First-principles data

## ordered WS1.25Se0.75 (Pm), ordered, space group Pm, 25% unlike pairs
PBE+D3(BJ) results
volume: 18 Å³/atom

## Ga5AlP4As2 (P3m1), +0.8% uniaxial strain along [11-20]
GGA-PBEsol results
remark: doubtful: the result may have an error that comes from the set-up or the analysis
electron effective mass: 0.22 m_e

## IrRh (P4/mmm), -1.5% (001) biaxial strain
PET-OMAD-S (machine-learned potential) results
lowest optical phonon frequency at Γ (imaginary shown as negative): 176.2 cm⁻¹

## GeSiO4 (C2/m)
GGA-PBEsol results
average distance from the Ge site to its 6 nearest neighbors: 1.867 angstrom

## Ag4Cu3Al (Pmm2), +3% biaxial strain in the (100) plane, other dimensions held
LDA results
density of electronic states g(E) within roughly 0.2 eV on either side of the Fermi level: 0.295 states/eV per atom
total energy per atom referenced to zero strain: 22.83 meV atom⁻¹
average in-plane normal stress (+ tensile, − compressive): 7.950 GPa

## stannous sulfide (SnS), 2D slab
HSE06@PBE results
calculated lowest direct band-gap energy E_dir: 1.793 eV

## Ni2CN (P4/mmm)
GGA-PBE results
E_f: 0.8 eV per atom

## ordered W0.75Mo0.25Se2 (P-6m2)
GFN1-xTB (tight binding) results
calculated lowest direct band-gap energy E_dir: 1.300 eV

## CdZnAl4O8 (Cm)
SevenNet-0 (machine-learned potential) results
B_0: 166 GPa

## Hg2SSe (P-4m2)
PET-OMAD-S (machine-learned potential) results
E_f: -0.2 eV per atom

## Ga3AsSb2 (P3m1), +3% (0001) biaxial strain
LDA results
density of electronic states g(E) within roughly 0.2 eV on either side of the Fermi level: 0.046 states/eV per atom
total energy per atom referenced to zero strain: 17.60 meV atom⁻¹
average in-plane normal stress (+ tensile, − compressive): 3.550 GPa

## Mo6AgS8 (R-3), ε_[1-100] = +1.5%, uniaxial
GGA-PBE results
remark: doubtful
density of electronic states g(E) within roughly 0.4 eV on either side of the Fermi level: 0.546 states/eV per atom